Relaxed structures from a DFT study of these cases:
- P on C's site with added H near the interface of SiO2 on 4H-SiC(11-20)
- P on C's site near the interface of SiO2 on 4H-SiC(11-20)

They can include metastable forms and reference structures, such as a clean host or a free molecule. Learned potentials proposed many of the starting structures, and made any amorphous part.

A periodic cell (C79H5O57PSi106, charge +2), relaxed in r2SCAN:
248
Lattice="10.6618 0 0 0 10.0772 0 0.455 0.5969 26.1351" pbc="T T T"
C 8.109 2.133 0.504
Si 2.818 0.18 0.594
C 2.833 2.099 0.569
C 4.566 7.099 0.639
Si 6.357 7.646 0.642
C 6.43 9.541 0.616
Si 8.13 0.236 0.698
Si 6.339 2.749 0.743
Si 4.582 5.208 0.684
C 10.068 7.243 0.73
C 1.102 9.536 0.737
Si 1.031 2.657 0.751
C 0.947 4.553 0.755
C 6.348 4.62 0.79
Si 9.935 5.375 0.752
Si 1.192 7.691 0.862
Si 5.463 0.174 2.143
Si 9.034 2.754 2.105
Si 0.141 0.198 2.195
C 0.132 2.081 2.249
C 5.474 2.062 2.239
Si 3.712 2.692 2.156
C 3.7 4.575 2.216
C 9.041 4.644 2.243
C 7.287 7.131 2.203
Si 3.735 7.736 2.219
Si 9.062 7.795 2.208
C 3.691 9.64 2.171
C 9.032 9.682 2.211
Si 1.928 5.186 2.257
Si 7.264 5.248 2.276
C 2.001 7.056 2.349
Si 2.817 0.194 3.71
Si 8.145 0.222 3.727
C 2.81 2.085 3.721
C 8.15 2.114 3.7
Si 4.596 5.224 3.748
C 4.631 7.123 3.75
Si 6.397 7.757 3.733
C 1.046 9.634 3.739
C 6.376 9.64 3.706
Si 1.03 2.707 3.766
Si 6.369 2.708 3.752
C 1.034 4.587 3.797
C 6.366 4.597 3.791
Si 9.927 5.238 3.772
C 9.934 7.138 3.762
Si 1.052 7.745 3.787
Si 5.485 0.194 5.247
Si 0.153 0.196 5.268
C 0.148 2.086 5.308
C 5.483 2.086 5.296
Si 3.705 2.711 5.259
Si 9.037 2.72 5.258
C 3.707 4.6 5.299
C 9.038 4.605 5.31
Si 1.933 5.23 5.305
Si 7.262 5.234 5.302
C 1.943 7.125 5.321
C 7.274 7.129 5.287
Si 3.718 7.752 5.264
Si 9.042 7.761 5.277
C 3.71 9.639 5.258
C 9.036 9.651 5.274
Si 2.823 0.199 6.781
Si 8.151 0.202 6.797
C 2.819 2.093 6.816
C 8.149 2.094 6.818
Si 1.041 2.715 6.829
Si 6.373 2.714 6.821
C 6.374 4.602 6.849
Si 4.602 5.233 6.823
Si 9.93 5.235 6.827
C 4.608 7.127 6.808
C 9.934 7.132 6.826
Si 1.045 7.758 6.819
Si 6.38 7.756 6.802
C 1.046 9.645 6.819
C 6.378 9.642 6.801
C 1.044 4.603 6.855
Si 0.152 0.207 8.338
Si 5.493 0.199 8.325
Si 3.711 2.724 8.34
Si 3.717 7.758 8.309
Si 9.035 7.758 8.332
C 3.715 9.646 8.325
C 9.043 9.645 8.346
C 0.152 2.096 8.39
C 5.487 2.092 8.378
Si 9.037 2.717 8.351
C 3.714 4.607 8.386
C 9.041 4.604 8.376
Si 1.937 5.23 8.375
Si 7.266 5.233 8.367
C 1.944 7.129 8.366
C 7.265 7.128 8.359
Si 2.819 0.236 9.822
Si 1.021 7.768 9.839
C 2.816 2.117 9.887
C 8.154 2.091 9.912
Si 1.04 2.725 9.921
Si 6.377 2.712 9.908
C 1.048 4.608 9.938
C 6.382 4.603 9.931
Si 4.608 5.221 9.918
Si 9.931 5.228 9.895
C 4.613 7.116 9.864
C 9.932 7.127 9.877
Si 6.389 7.757 9.877
C 6.39 9.64 9.876
C 1.053 9.656 9.89
Si 8.167 10.277 9.87
Si 3.632 7.841 11.228
C 3.709 9.679 11.33
Si 3.702 2.675 11.437
Si 9.039 2.718 11.443
C 1.914 7.123 11.41
C 7.304 7.113 11.423
Si 9.062 7.759 11.385
C 9.08 9.645 11.41
Si 5.514 10.278 11.392
Si 10.834 10.299 11.417
C 5.484 2.088 11.469
C 10.818 2.107 11.513
C 3.719 4.605 11.503
C 9.056 4.599 11.452
Si 1.939 5.212 11.473
Si 7.269 5.215 11.459
Si 0.913 7.821 12.758
C 2.788 1.964 12.932
C 6.481 9.689 12.906
Si 2.854 10.144 12.914
Si 8.211 10.283 12.941
C 8.14 2.089 12.991
Si 6.36 2.674 13.033
C 6.374 4.602 13.044
Si 9.974 5.206 12.972
C 9.942 7.098 12.966
Si 6.626 7.845 12.971
C 1.054 9.615 13.003
Si 1.067 2.705 13.081
C 1.127 4.633 13.073
Si 4.553 5.037 13.133
P 4.507 7.441 13.181
H 2.203 7.721 14.068
C 4.006 9.118 14.127
C 9.06 9.553 14.44
Si 3.59 2.477 14.484
Si 9.02 2.729 14.462
C 9.066 4.61 14.493
Si 7.312 5.281 14.531
C 7.346 7.15 14.546
Si 9.091 7.699 14.532
Si 5.588 10.132 14.471
Si 10.762 10.207 14.543
C 5.377 1.95 14.551
C 10.768 2.021 14.616
C 3.727 4.372 14.672
Si 2.027 5.237 14.69
C 2.123 7.102 14.98
H 8.561 9.945 15.336
Si 3.646 8.088 15.595
H 2.91 1.886 15.657
O 9.836 6.91 15.809
O 6.292 9.459 15.794
O 5.514 2.576 15.876
O 0.971 4.913 15.872
O 6.441 4.945 15.869
O 0.59 9.472 15.915
O 8.477 2.311 15.963
O 0.357 2.372 16.035
Si 10.045 5.266 15.952
Si 5.026 4.166 16.058
O 4.943 7.268 16.098
Si 6.486 7.835 16.071
Si 1.392 8.164 16.413
O 2.867 8.85 16.771
Si 9.693 2.752 16.988
O 9.584 4.384 17.235
O 4.34 4.51 17.448
O 7.246 7.519 17.449
O 1.001 7.297 17.698
O 9.695 2.012 18.381
Si 7.14 8.103 18.991
O 5.646 8.736 19.008
Si 4.447 4.269 19.052
O 8.435 9.074 19.124
Si 1.427 7.708 19.234
O 3.013 7.986 19.295
O 3.936 2.792 19.351
O 6.004 4.406 19.433
O 0.477 8.985 19.508
O 3.741 10.381 19.576
O 3.544 5.343 19.822
Si 4.246 8.891 19.819
Si 9.284 2.165 19.951
O 7.729 2.533 20.052
Si 9.687 9.309 20.149
O 1.184 6.461 20.225
O 7.266 7.072 20.209
Si 3.269 1.654 20.263
O 1.669 1.868 20.278
O 9.594 0.753 20.634
O 10.19 3.243 20.73
Si 6.817 3.712 20.656
Si 2.396 5.633 20.935
Si 0.98 2.877 21.343
O 7.729 4.826 21.362
O 4.512 8.55 21.37
O 1.816 4.249 21.483
O 9.607 8.406 21.456
Si 7.197 6.314 21.646
O 5.762 3.192 21.731
O 3.692 1.683 21.817
O 3.048 6.482 22.146
O 5.667 6.324 22.171
Si 4.412 7.314 22.412
Si 4.968 2.159 22.667
O 0.966 2.203 22.822
O 8.11 6.93 22.827
Si 8.938 8.314 22.908
O 5.884 0.89 22.99
O 7.931 9.524 23.209
Si 7.169 0.663 23.939
O 8.064 2.021 23.91
O 4.458 7.911 23.904
O 4.527 2.889 24.025
O 10.042 3.764 24.033
O 10.137 8.266 23.991
Si 0.847 3.098 24.166
O 2.212 3.991 24.327
O 7.595 4.564 24.422
Si 8.641 3.301 24.72
Si 3.638 3.672 25.101
Si 3.981 8.373 25.362
Si 10.319 9.001 25.406
O 6.465 10.514 25.405
O 4.319 5.105 25.506
Si 7.783 5.81 25.474
O 7.468 7.438 25.455
O 0.989 9.97 25.511
O 3.883 10.011 25.457
O 9.166 10.136 25.519
O 0.747 2.452 25.652
H 6.015 2.907 25.721
O 9.393 5.67 25.653
O 2.494 7.759 25.684
H 1.929 5.542 26.017

A periodic cell (C79H5O57PSi106, charge +2), relaxed in r2SCAN:
248
Lattice="10.6618 0 0 0 10.0772 0 0.455 0.5969 26.1351" pbc="T T T"
C 8.114 2.138 0.502
Si 2.817 0.188 0.597
C 2.834 2.107 0.569
C 4.565 7.106 0.636
Si 6.357 7.651 0.648
C 6.431 9.546 0.615
Si 8.131 0.24 0.698
Si 6.342 2.754 0.742
Si 4.583 5.215 0.684
C 10.063 7.25 0.729
C 1.1 9.544 0.739
Si 1.032 2.666 0.754
C 0.949 4.561 0.756
C 6.351 4.626 0.789
Si 9.936 5.382 0.754
Si 1.187 7.7 0.87
Si 5.463 0.183 2.143
Si 9.035 2.762 2.107
Si 0.141 0.207 2.2
C 5.476 2.071 2.238
Si 3.713 2.702 2.158
C 3.701 4.585 2.216
C 9.042 4.653 2.243
C 7.285 7.139 2.208
Si 3.734 7.745 2.222
Si 9.061 7.803 2.212
C 3.691 9.649 2.173
C 9.031 9.69 2.212
C 0.133 2.09 2.25
Si 1.928 5.197 2.26
Si 7.264 5.256 2.278
C 1.999 7.066 2.355
Si 2.817 0.204 3.714
Si 8.145 0.232 3.731
C 2.811 2.096 3.721
C 8.15 2.124 3.7
Si 6.396 7.768 3.74
C 1.046 9.645 3.744
C 6.376 9.651 3.708
Si 1.03 2.718 3.769
Si 6.369 2.718 3.752
C 1.034 4.598 3.799
C 6.365 4.607 3.792
Si 4.595 5.235 3.751
Si 9.927 5.249 3.775
C 4.629 7.134 3.754
C 9.932 7.149 3.766
Si 1.051 7.756 3.796
Si 0.152 0.208 5.276
Si 5.484 0.206 5.252
C 0.147 2.098 5.309
C 5.482 2.098 5.294
Si 3.704 2.723 5.261
Si 9.036 2.732 5.26
C 3.705 4.613 5.301
C 9.036 4.618 5.311
Si 1.931 5.243 5.31
Si 7.261 5.247 5.304
C 1.94 7.138 5.33
C 7.271 7.142 5.295
Si 3.716 7.764 5.272
Si 9.041 7.773 5.286
C 3.709 9.652 5.263
C 9.034 9.663 5.279
Si 2.821 0.212 6.788
Si 8.151 0.215 6.805
C 2.817 2.107 6.816
C 8.147 2.107 6.818
Si 1.038 2.729 6.832
Si 6.371 2.728 6.817
C 6.371 4.617 6.849
Si 4.598 5.249 6.826
Si 9.928 5.25 6.831
C 4.604 7.142 6.818
C 9.931 7.146 6.836
Si 1.045 7.77 6.837
Si 6.378 7.77 6.813
C 1.044 9.658 6.826
C 6.377 9.656 6.809
C 1.041 4.617 6.857
Si 5.489 0.215 8.333
Si 3.705 2.741 8.34
Si 3.709 7.773 8.324
C 3.713 9.663 8.333
Si 0.153 0.216 8.351
C 0.149 2.109 8.389
C 5.482 2.109 8.369
Si 9.036 2.731 8.351
C 3.709 4.624 8.387
C 9.037 4.619 8.377
Si 1.931 5.25 8.379
Si 7.264 5.252 8.364
C 1.937 7.147 8.386
C 7.263 7.146 8.372
Si 9.038 7.773 8.351
C 9.041 9.66 8.356
Si 2.812 0.251 9.832
C 2.809 2.136 9.885
C 8.148 2.107 9.909
Si 1.031 2.739 9.922
Si 6.375 2.73 9.889
C 1.041 4.623 9.937
C 6.373 4.623 9.926
Si 4.599 5.247 9.917
Si 9.928 5.252 9.895
C 4.608 7.139 9.881
C 9.928 7.144 9.896
Si 1.028 7.776 9.893
Si 6.385 7.777 9.893
C 1.052 9.667 9.899
C 6.389 9.658 9.891
Si 8.17 10.29 9.885
Si 3.611 7.857 11.248
C 3.701 9.703 11.344
C 5.474 2.107 11.44
Si 3.691 2.699 11.429
Si 9.04 2.734 11.432
C 9.042 4.618 11.448
Si 7.269 5.258 11.433
C 7.298 7.15 11.448
Si 9.085 7.773 11.428
C 9.08 9.66 11.425
Si 5.505 10.296 11.398
Si 10.842 10.288 11.44
C 10.806 2.108 11.501
C 3.709 4.63 11.504
Si 1.925 5.247 11.469
C 1.902 7.144 11.456
C 2.771 1.992 12.925
Si 2.817 10.159 12.927
C 8.131 2.113 12.982
Si 6.358 2.725 12.957
C 1.092 4.614 13.046
C 6.35 4.633 13.018
Si 9.965 5.238 12.957
C 9.939 7.122 12.987
Si 1.034 7.754 13.026
Si 6.614 7.88 13.002
C 1.038 9.623 13.002
C 6.507 9.726 12.95
Si 8.237 10.302 12.957
Si 1.039 2.711 13.058
Si 4.528 5.117 13.115
P 4.499 7.532 13.218
C 3.994 9.177 14.109
C 5.364 2.111 14.447
Si 3.563 2.569 14.44
Si 7.372 5.276 14.397
H 2.894 7.407 14.439
Si 5.525 10.308 14.394
Si 9.019 2.72 14.453
C 9.066 4.595 14.492
C 9.063 9.568 14.485
Si 10.79 10.211 14.541
C 10.762 2.026 14.605
Si 1.929 5.287 14.629
C 7.356 7.134 14.554
C 1.862 7.153 14.637
Si 9.101 7.71 14.552
C 3.677 4.471 14.659
H 8.557 9.953 15.382
H 2.981 1.981 15.672
O 5.667 2.792 15.72
O 0.947 4.924 15.861
O 6.373 5.216 15.875
O 9.776 6.902 15.852
Si 4.322 8.817 15.911
O 0.714 9.492 15.882
O 8.472 2.311 15.957
O 0.355 2.388 16.026
Si 4.945 4.249 16.018
Si 10.028 5.276 15.963
O 5.651 9.8 15.98
Si 6.488 6.937 16.177
O 4.921 7.317 16.168
Si 1.608 8.18 16.226
O 2.99 8.947 16.747
Si 9.69 2.75 16.977
O 9.559 4.381 17.235
O 4.386 4.535 17.464
O 1.214 7.293 17.515
O 7.226 7.152 17.566
O 9.685 2 18.363
O 5.66 8.647 18.935
Si 7.127 7.956 19.015
Si 4.508 4.23 19.066
Si 1.485 7.641 19.09
O 8.44 8.901 19.059
O 3.949 2.763 19.322
O 3.052 7.975 19.272
O 6.077 4.332 19.408
O 0.459 8.846 19.407
O 3.839 10.354 19.584
Si 4.294 8.843 19.809
Si 9.306 2.084 19.942
O 3.656 5.322 19.856
O 7.758 2.465 20.109
O 1.244 6.365 20.054
Si 9.692 9.181 20.082
Si 3.312 1.617 20.257
O 1.708 1.803 20.274
O 7.191 7.036 20.311
O 9.605 0.635 20.537
O 10.215 3.145 20.736
Si 6.856 3.665 20.677
Si 2.424 5.603 20.881
Si 1.02 2.828 21.333
O 4.592 8.476 21.345
O 1.842 4.214 21.423
O 7.739 4.791 21.402
O 9.604 8.328 21.427
O 5.755 3.181 21.72
Si 7.174 6.26 21.736
O 3.712 1.664 21.814
O 3.016 6.489 22.099
O 5.647 6.248 22.274
Si 4.401 7.275 22.42
Si 4.979 2.148 22.675
O 1.006 2.193 22.828
O 8.109 6.915 22.874
Si 8.951 8.299 22.895
O 5.902 0.883 22.988
O 7.955 9.526 23.177
Si 7.191 0.653 23.934
O 8.072 2.021 23.906
O 4.411 7.918 23.891
O 4.527 2.884 24.023
O 10.049 3.755 24.015
O 10.152 8.279 23.977
Si 0.858 3.101 24.162
O 2.22 4.001 24.319
O 7.602 4.564 24.422
Si 8.65 3.301 24.719
Si 3.642 3.677 25.101
Si 3.971 8.38 25.364
Si 10.319 9.006 25.402
O 6.473 10.501 25.394
O 4.325 5.109 25.502
Si 7.79 5.815 25.476
O 7.474 7.444 25.463
O 0.984 9.981 25.514
O 3.88 10.018 25.458
O 9.16 10.137 25.513
O 9.4 5.67 25.649
O 0.753 2.464 25.65
H 6.02 2.908 25.72
O 2.486 7.766 25.691
H 1.931 5.55 26.018

A periodic cell (C79H5O57PSi106, charge +3, net moment 1 μB), relaxed in r2SCAN:
248
Lattice="10.6618 0 0 0 10.0772 0 0.455 0.5969 26.1351" pbc="T T T"
C 8.106 2.135 0.5
Si 2.843 0.213 0.586
C 2.833 2.116 0.566
C 4.554 7.105 0.629
Si 6.35 7.645 0.646
C 6.435 9.539 0.604
Si 8.126 0.247 0.701
Si 1.027 2.654 0.738
Si 6.332 2.752 0.735
Si 4.577 5.211 0.677
C 10.043 7.239 0.736
C 1.085 9.578 0.697
C 0.938 4.554 0.752
C 6.343 4.623 0.781
Si 9.916 5.353 0.759
Si 1.158 7.625 0.872
Si 5.464 0.181 2.142
Si 9.019 2.745 2.107
C 0.134 2.066 2.237
C 5.47 2.069 2.234
Si 3.708 2.702 2.162
C 3.693 4.589 2.212
C 9.033 4.637 2.245
C 7.272 7.127 2.209
Si 3.737 7.746 2.219
Si 9.035 7.789 2.234
C 3.683 9.647 2.163
C 9.018 9.675 2.217
Si 0.111 0.182 2.251
Si 1.918 5.18 2.26
Si 7.249 5.243 2.279
C 1.992 7.077 2.357
Si 2.817 0.202 3.719
Si 8.131 0.224 3.748
C 2.807 2.092 3.719
C 8.144 2.114 3.699
Si 6.385 7.759 3.747
C 1.041 9.634 3.749
C 6.365 9.643 3.706
Si 1.029 2.705 3.773
Si 6.359 2.712 3.756
C 1.025 4.592 3.793
C 6.357 4.6 3.791
Si 4.587 5.231 3.757
Si 9.915 5.235 3.784
C 4.617 7.13 3.751
C 9.922 7.139 3.767
Si 1.039 7.746 3.816
Si 0.143 0.202 5.293
Si 5.477 0.2 5.261
C 0.141 2.091 5.306
C 5.476 2.091 5.294
Si 3.7 2.718 5.269
Si 9.028 2.725 5.267
C 3.698 4.607 5.3
C 9.027 4.61 5.312
Si 1.925 5.232 5.319
Si 7.251 5.239 5.312
C 1.932 7.128 5.332
C 7.261 7.135 5.295
Si 3.708 7.758 5.279
Si 9.03 7.763 5.299
C 3.701 9.645 5.261
C 9.026 9.654 5.281
Si 2.815 0.207 6.796
Si 8.142 0.208 6.817
C 2.811 2.101 6.815
C 8.141 2.1 6.818
Si 1.033 2.722 6.84
Si 6.364 2.722 6.825
C 6.363 4.61 6.85
Si 4.59 5.243 6.834
Si 9.92 5.242 6.839
C 4.595 7.136 6.818
C 9.922 7.138 6.837
Si 1.036 7.762 6.847
Si 6.369 7.763 6.822
C 6.368 9.649 6.81
C 1.037 9.65 6.828
C 1.034 4.609 6.857
Si 5.482 0.208 8.341
Si 3.699 2.735 8.348
Si 3.702 7.767 8.332
C 3.706 9.657 8.334
Si 0.145 0.21 8.361
C 5.476 2.103 8.37
C 10.804 2.103 8.389
Si 9.03 2.725 8.358
C 3.702 4.618 8.388
C 9.029 4.613 8.378
Si 1.923 5.244 8.387
Si 7.256 5.246 8.372
C 1.928 7.14 8.387
C 7.254 7.139 8.374
Si 9.029 7.766 8.36
C 9.034 9.653 8.358
Si 2.805 0.245 9.839
C 2.802 2.13 9.886
C 8.142 2.101 9.91
Si 1.024 2.733 9.929
Si 6.368 2.725 9.896
C 1.034 4.617 9.938
C 6.366 4.618 9.928
Si 4.591 5.241 9.924
Si 9.921 5.246 9.902
C 4.6 7.133 9.883
C 9.92 7.139 9.898
Si 1.02 7.77 9.901
Si 6.377 7.771 9.901
C 1.045 9.661 9.901
C 6.382 9.652 9.893
Si 8.162 10.284 9.893
Si 3.604 7.851 11.256
C 3.694 9.697 11.346
C 5.467 2.102 11.442
Si 3.685 2.694 11.435
Si 9.033 2.729 11.438
C 9.034 4.613 11.45
Si 7.261 5.253 11.439
Si 9.077 7.767 11.435
C 9.073 9.654 11.427
Si 5.498 10.29 11.405
Si 10.835 10.283 11.447
C 10.8 2.102 11.502
C 3.702 4.624 11.506
Si 1.918 5.242 11.475
C 1.895 7.139 11.458
C 7.29 7.144 11.45
C 2.765 1.987 12.928
Si 2.81 10.154 12.933
C 8.124 2.107 12.983
Si 6.352 2.72 12.962
C 1.085 4.609 13.049
C 6.343 4.628 13.02
Si 9.958 5.233 12.963
C 9.932 7.117 12.99
Si 1.027 7.749 13.032
Si 6.607 7.875 13.008
C 1.031 9.618 13.004
C 6.5 9.721 12.953
Si 8.23 10.297 12.963
Si 1.033 2.706 13.063
Si 4.521 5.112 13.121
P 4.492 7.526 13.224
C 3.987 9.172 14.112
Si 3.556 2.563 14.445
Si 7.366 5.271 14.401
H 2.889 7.4 14.446
Si 5.519 10.304 14.4
C 5.358 2.106 14.45
Si 9.013 2.715 14.456
C 9.06 4.59 14.495
C 9.056 9.563 14.488
Si 10.782 10.206 14.546
C 10.755 2.021 14.609
Si 1.922 5.282 14.634
C 1.855 7.147 14.64
C 7.349 7.129 14.557
Si 9.094 7.706 14.558
C 3.669 4.465 14.662
H 8.549 9.95 15.385
H 2.972 1.972 15.675
O 5.661 2.788 15.722
O 0.94 4.918 15.864
O 6.368 5.211 15.878
O 9.77 6.897 15.856
Si 4.315 8.812 15.916
O 0.707 9.487 15.885
O 8.463 2.305 15.958
O 0.346 2.384 16.029
Si 4.939 4.244 16.02
Si 10.021 5.271 15.968
O 5.643 9.797 15.985
Si 6.482 6.932 16.181
O 4.915 7.312 16.172
Si 1.601 8.175 16.228
O 2.983 8.941 16.751
Si 9.681 2.745 16.978
O 9.551 4.375 17.239
O 4.381 4.532 17.466
O 1.207 7.287 17.517
O 7.22 7.143 17.571
O 9.669 1.992 18.364
O 5.667 8.652 18.942
Si 7.13 7.953 19.014
Si 4.507 4.222 19.064
Si 1.489 7.632 19.088
O 8.45 8.888 19.058
O 3.961 2.749 19.319
O 3.061 7.949 19.27
O 6.075 4.332 19.412
O 0.475 8.846 19.416
O 3.816 10.338 19.581
Si 4.293 8.834 19.803
Si 9.294 2.076 19.941
O 3.65 5.301 19.868
O 7.746 2.451 20.124
O 1.239 6.36 20.057
Si 9.701 9.179 20.075
Si 3.304 1.609 20.243
O 1.701 1.81 20.262
O 7.192 7.04 20.319
O 9.603 0.629 20.541
O 10.2 3.14 20.739
Si 6.851 3.662 20.677
Si 2.416 5.595 20.881
Si 1.01 2.828 21.32
O 4.589 8.472 21.344
O 1.825 4.214 21.438
O 7.735 4.785 21.41
O 9.614 8.327 21.429
O 5.749 3.185 21.729
Si 7.173 6.255 21.734
O 3.7 1.657 21.805
O 3.013 6.479 22.104
O 5.651 6.248 22.29
Si 4.397 7.267 22.409
Si 4.966 2.143 22.659
O 0.998 2.188 22.82
O 8.111 6.907 22.881
Si 8.949 8.291 22.882
O 5.889 0.876 22.978
O 7.964 9.518 23.201
Si 7.176 0.651 23.917
O 8.068 2.011 23.908
O 4.395 7.914 23.887
O 4.514 2.864 24.022
O 10.046 3.757 24.026
O 10.153 8.27 23.981
Si 0.855 3.102 24.143
O 2.21 4.009 24.322
O 7.595 4.557 24.421
Si 8.642 3.296 24.709
Si 3.639 3.68 25.083
Si 3.972 8.377 25.354
Si 10.272 8.961 25.413
O 6.473 10.491 25.387
O 4.317 5.11 25.496
Si 7.78 5.813 25.464
O 7.476 7.447 25.464
O 3.861 10.016 25.452
O 9.214 10.168 25.525
O 0.762 2.442 25.631
O 9.393 5.678 25.643
O 1.003 9.954 25.566
H 6.014 2.9 25.713
O 2.466 7.783 25.684
H 1.915 5.533 26.007

A periodic cell (C79H5O57PSi106, charge +1, net moment 1 μB), relaxed in r2SCAN:
248
Lattice="10.6618 0 0 0 10.0772 0 0.455 0.5969 26.1351" pbc="T T T"
C 8.104 2.124 0.503
Si 2.808 0.171 0.6
C 2.828 2.091 0.566
C 4.555 7.092 0.636
Si 6.348 7.637 0.65
C 6.421 9.532 0.618
Si 8.122 0.226 0.702
Si 6.333 2.74 0.746
Si 4.575 5.201 0.689
C 10.053 7.236 0.728
C 1.09 9.529 0.739
Si 1.025 2.651 0.755
C 0.94 4.547 0.756
C 6.342 4.612 0.791
Si 9.927 5.367 0.758
Si 1.177 7.685 0.872
Si 9.027 2.747 2.113
Si 0.132 0.191 2.204
Si 5.454 0.167 2.151
C 0.126 2.075 2.248
C 5.468 2.056 2.239
Si 3.704 2.686 2.161
C 3.692 4.57 2.216
C 9.033 4.638 2.244
C 7.276 7.125 2.209
Si 3.725 7.73 2.227
Si 9.051 7.788 2.216
C 3.681 9.634 2.175
C 9.022 9.675 2.214
Si 1.919 5.181 2.263
Si 7.255 5.241 2.283
C 1.99 7.051 2.354
Si 2.809 0.188 3.723
Si 8.136 0.216 3.739
C 2.802 2.08 3.72
C 8.142 2.109 3.701
Si 6.386 7.752 3.746
C 1.036 9.63 3.745
C 6.366 9.636 3.713
Si 1.021 2.702 3.773
Si 6.36 2.703 3.758
C 1.025 4.583 3.797
C 6.357 4.593 3.793
Si 4.586 5.22 3.755
Si 9.918 5.234 3.78
C 4.619 7.119 3.754
C 9.922 7.135 3.767
Si 1.043 7.74 3.801
Si 0.144 0.192 5.284
Si 5.475 0.19 5.265
C 0.139 2.082 5.308
C 5.474 2.083 5.296
Si 3.696 2.707 5.265
Si 9.028 2.717 5.267
C 3.697 4.597 5.296
C 9.028 4.603 5.311
Si 1.923 5.227 5.312
Si 7.253 5.232 5.311
C 1.931 7.122 5.329
C 7.262 7.128 5.297
Si 3.708 7.747 5.281
Si 9.032 7.758 5.294
C 3.7 9.636 5.27
C 9.025 9.648 5.284
Si 2.813 0.194 6.807
Si 8.141 0.199 6.819
C 2.809 2.089 6.813
C 8.139 2.093 6.819
Si 1.031 2.712 6.837
Si 6.364 2.713 6.826
C 6.365 4.602 6.848
Si 4.591 5.232 6.827
Si 9.921 5.236 6.836
C 4.595 7.125 6.819
C 9.922 7.132 6.837
Si 1.037 7.754 6.843
Si 6.368 7.754 6.825
C 1.034 9.642 6.83
C 6.366 9.641 6.819
C 1.034 4.601 6.851
Si 3.698 2.716 8.345
Si 3.704 7.753 8.34
Si 0.145 0.201 8.363
Si 5.479 0.197 8.357
C 5.477 2.093 8.371
C 10.803 2.094 8.386
Si 9.03 2.718 8.358
C 3.704 4.605 8.374
C 9.033 4.606 8.375
Si 1.927 5.236 8.377
Si 7.259 5.239 8.371
C 1.927 7.131 8.381
C 7.254 7.133 8.376
Si 9.028 7.759 8.363
C 3.705 9.641 8.351
C 9.03 9.647 8.365
C 2.801 2.088 9.874
C 8.145 2.097 9.912
Si 1.031 2.721 9.921
Si 6.369 2.716 9.9
C 1.042 4.607 9.922
C 6.375 4.612 9.923
Si 4.596 5.233 9.908
Si 9.929 5.24 9.897
C 4.597 7.129 9.882
C 9.917 7.133 9.9
Si 1.021 7.76 9.899
Si 6.374 7.763 9.91
C 6.373 9.646 9.913
C 1.036 9.651 9.906
Si 2.809 10.283 9.873
Si 8.153 10.278 9.903
Si 3.631 7.804 11.322
C 5.474 2.091 11.444
Si 3.684 2.686 11.399
Si 9.043 2.725 11.439
C 3.702 4.558 11.436
C 9.051 4.616 11.446
Si 7.278 5.258 11.435
C 1.9 7.134 11.432
Si 9.073 7.769 11.444
C 3.693 9.673 11.423
C 9.057 9.653 11.438
Si 5.485 10.278 11.444
C 10.808 2.113 11.497
Si 1.936 5.238 11.451
C 7.284 7.154 11.465
Si 10.826 10.288 11.45
C 2.763 2.076 12.905
Si 6.396 2.723 12.947
C 8.145 2.078 12.986
Si 1.046 2.758 13.049
C 6.41 4.587 12.997
C 1.103 4.652 13.032
Si 4.58 5 13.016
Si 9.98 5.261 12.954
C 9.968 7.142 12.988
Si 1.093 7.78 13.023
Si 6.496 7.835 13.03
C 1.035 9.651 12.988
C 6.433 9.703 13.014
Si 2.783 10.289 12.975
Si 8.201 10.265 12.985
P 4.432 7.125 13.227
H 4.031 8.772 13.884
Si 3.584 2.584 14.442
Si 9.033 2.725 14.449
Si 7.373 5.295 14.396
C 3.846 9.745 14.371
Si 5.53 0.378 14.478
C 5.422 2.214 14.465
C 9.077 4.606 14.49
C 7.368 7.154 14.529
Si 9.111 7.724 14.541
C 9.077 9.577 14.504
Si 10.807 10.222 14.536
C 10.782 2.045 14.594
C 3.698 4.462 14.619
Si 2.013 5.359 14.583
C 1.958 7.216 14.595
H 8.566 9.951 15.403
H 3.001 2.006 15.674
O 5.755 2.924 15.701
O 0.999 5.002 15.808
O 6.33 5.323 15.86
Si 10.073 5.307 15.933
O 9.769 6.92 15.851
O 0.788 9.507 15.854
O 8.511 2.329 15.97
O 0.397 2.429 16.006
Si 4.938 4.326 15.981
Si 4.325 9.048 16.01
O 5.754 9.9 16.047
Si 6.461 7.043 16.128
O 4.922 7.509 16.116
Si 1.732 8.223 16.193
O 3.026 8.997 16.915
Si 9.742 2.786 16.962
O 9.634 4.413 17.223
O 4.364 4.579 17.438
O 7.196 7.217 17.536
O 1.271 7.304 17.459
O 9.735 2.039 18.356
O 5.63 8.678 18.946
Si 4.498 4.239 19.024
Si 1.474 7.627 19.042
Si 7.099 7.988 18.988
O 8.406 8.94 19.064
O 3.95 2.764 19.282
O 3.026 7.956 19.346
O 6.065 4.329 19.383
O 0.427 8.815 19.366
O 3.793 10.357 19.583
Si 4.266 8.854 19.821
Si 9.321 2.101 19.92
O 3.65 5.307 19.854
O 1.22 6.337 19.998
O 7.768 2.475 20.077
Si 9.681 9.191 20.059
Si 3.3 1.641 20.233
O 1.699 1.843 20.262
O 7.171 7.05 20.277
O 9.626 0.649 20.511
Si 6.856 3.669 20.645
O 10.2 3.16 20.753
Si 2.406 5.616 20.852
Si 1.012 2.852 21.333
O 1.825 4.241 21.437
O 7.727 4.806 21.37
O 9.597 8.352 21.418
O 4.591 8.51 21.361
O 5.779 3.172 21.709
Si 7.154 6.273 21.698
O 3.71 1.694 21.79
O 2.994 6.517 22.066
O 5.628 6.255 22.244
Si 4.385 7.285 22.405
Si 4.978 2.158 22.659
O 1.007 2.197 22.822
O 8.087 6.924 22.844
Si 8.935 8.303 22.88
O 5.881 0.883 22.993
O 7.939 9.527 23.177
Si 7.172 0.65 23.936
O 8.059 2.013 23.909
O 4.396 7.896 23.892
O 4.523 2.895 24.008
O 10.041 3.743 24.018
O 10.13 8.271 23.972
Si 0.853 3.094 24.162
O 2.212 3.996 24.323
O 7.595 4.556 24.421
Si 8.641 3.291 24.723
Si 3.636 3.667 25.099
Si 3.961 8.362 25.364
Si 10.306 8.991 25.401
O 6.462 10.492 25.398
O 4.318 5.098 25.504
Si 7.78 5.801 25.48
O 7.464 7.43 25.462
O 0.973 9.965 25.512
O 3.87 10.001 25.459
O 9.15 10.125 25.515
O 0.748 2.45 25.646
H 6.012 2.899 25.721
O 9.391 5.656 25.651
O 2.475 7.751 25.691
H 1.921 5.537 26.019
